When Se substituting for Mg in MgCN2 [R-3m] (12.5% Se) is calculated with DFT-r2SCAN, the computed largest E_g near the Fermi energy is 1.977 eV and the computed HOMO-LUMO energy gap ΔE_HL is 1.977 eV.
When the (001) surface of CrIrCo2 [Cmcm] (8.0 Å film) is calculated with DFT-PBEsol (remark: doubtful), the electronic density of states near the Fermi level (within about 0.2 eV) is 1.100 states/eV per atom, the electron spin polarization in an energy window around E_F is -39.09 % and the largest local magnetic moment (spin contribution) is 1.852 Bohr magnetons.
When tetragonal FePtNi2 [I-4m2, no. 119] is calculated with DFT-r2SCAN, the computed energy band gap is 0.00 eV.
When a Zr_Ru⁰ center in tetragonal ZrRuAu2 [P4/mmm, no. 123] (32-atom host supercell, chemical potentials taken from the elemental phases) is calculated with DFT-r2SCAN, the formation energy is 0.84 eV.
When orthorhombic Ba2Au4ZnGa3 [C222, no. 21] is calculated with optPBE-vdW, the electronic density of states near the Fermi level (within about 0.4 eV) is 0.533 states/eV per atom.
We ran DFT-r2SCAN on a Ti_Mn center in Cu2Sb-type manganese aluminum germanide [P4/nmm, no. 129] (site fraction 1/8) and found that its electronic density of states near the Fermi level (within about 0.4 eV) is 0.337 states/eV per atom, its electron spin polarization in an energy window around E_F is 22.16 %, its total magnetic moment per cell is 16.71 Bohr magnetons and its largest local magnetic moment (spin contribution) is 2.792 Bohr magnetons.
When a neutral Mg-on-Zr antisite (site 2 of 2) in MgZr4InC2 [P-6m2] (32-atom cell) is calculated with DFT-r2SCAN, the mean outward relaxation of the nearest neighbours around the defect is 0.061 angstrom and the max. displacement of host atoms is 0.061 angstrom.
When the (110) surface of BaPdZn2 [Cmcm] (11.8 Å film) is calculated with DFT-r2SCAN, the E_vac − E_F is 3.56 eV.
We ran PET-MAD-S 1.6 (machine-learned potential) on the (0 1 0) surface of orthorhombic YPd6Zn5 [Cmmm, no. 65] (6.2 Å thick layer) and found that its surface formation energy is 1.36 J m⁻².
We ran DFT-HSE06 on the (11-20) surface of AlB2-type BaGa2 [P6/mmm, no. 191] (8.7 Å thick layer) and found that its E_vac − E_F is 2.99 eV.
We ran DFT-r2SCAN on cubic LaRhSi [P213, no. 198] and found that its electronic density of states near the Fermi level (within about 0.4 eV) is 0.408 states/eV per atom.
When an As_Zn center in lithium niobate-type zinc metagermanate (site fraction 1/8) is calculated with DFT-r2SCAN (remark: doubtful), the substitution energy E_sub is 4.55 eV.
When cubic Ba2CaRuO6 [Fm-3m, no. 225] is calculated with HSEsol (remark: not the ground state), the electronic density of states near the Fermi level (within about 0.4 eV) is 0.297 states/eV per atom, the electron spin polarization in an energy window around E_F is 99.93 % and the largest local magnetic moment (spin contribution) is 1.244 Bohr magnetons.
When a Re_Si center (site 3 of 3) in HP2-silicon disulfide [P21/c, no. 14] (site fraction 1/12) is calculated with DFT-PBEsol, the total magnetic moment per cell is 1 Bohr magnetons and the largest local magnetic moment (spin contribution) is 0.462 Bohr magnetons.
We ran r2SCAN+SOC on tetragonal Ta2W3TiC6 [P4mm, no. 99] and found that its electronic density of states near the Fermi level (within about 0.4 eV) is 0.386 states/eV per atom.
We ran vdW-DF3-opt1 on orthorhombic Nb2Pt3 [Immm, no. 71] (remark: doubtful: it includes the strain energy of another functional's geometry) and found that its formation energy is -0.68 eV/atom.
We ran MACE-MPA-0 (machine-learned potential) on triclinic ZrTiSe6 [P-1, no. 2] (remark: doubtful: it includes the strain energy of another functional's geometry) and found that its enthalpy of mixing ΔH_mix from the P21/m end members ZrSe3 and TiSe3 is 10.38 meV per atom.
When a v_Cr⁰ center in cubic CrMnCoSi [F-43m, no. 216] (32-atom host supercell) is calculated with r2SCAN+rVV10 (remark: doubtful: the run may have ended in a false, metastable or unconverged electronic or spin state), the electronic density of states near the Fermi level (within about 0.4 eV) is 0.451 states/eV per atom, the electron spin polarization in an energy window around E_F is 54.84 %, the total magnetic moment per cell is 58 Bohr magnetons and the largest local magnetic moment (spin contribution) is 3.627 Bohr magnetons.
When RuIrCu [P4/nmm] is calculated with DFT-r2SCAN, the mean atomic volume is 13.2 A^3/atom.
When a neutral Zn vacancy (site 1 of 3) in Sr2Zn4AlGe3 [P-4m2] (30-atom cell, from the pure elements) is calculated with BEEF-vdW (remark: doubtful: it includes the strain energy of another functional's geometry), the formation energy is 0.71 eV.
When tetragonal YNiP2 [I-4m2, no. 119] is calculated with DFT-r2SCAN, the mean atomic volume is 16.6 A^3/atom.
When a (100)-oriented film of BaMnFeP2 (slab thickness of about 8 Å) is calculated with PBEsol+DMFT, the long-time d-shell moment in the paramagnet (maximum over sites) is 2.964 Bohr magnetons and the maximum instantaneous local moment of a d shell is 3.215 Bohr magnetons.
When a v_Mg⁰ center (site 7 of 7) in orthorhombic Mg14GaSn [Amm2, no. 38] (32-atom host supercell, chemical potentials taken from the elemental phases) is calculated with DFT (LDA) (remark: doubtful: it includes the strain energy of another functional's geometry), the formation energy is 0.69 eV.
We ran DFT-r2SCAN on the (110) surface of CV2 [Pbcn] (3.5 Å film) and found that its surface formation energy is 2.89 J m⁻².